Compound  Space group  Method  Density ρ [g/cm³]  Formation energy with respect to competing phases [meV atom⁻¹]  Atomisation energy per atom [eV per atom]  Density of states at the Fermi energy [per eV per atom]
orthorhombic CsY₄Ni₃C₉  Pmn2₁  DFT-r2SCAN  5.04  87  6.16  0.20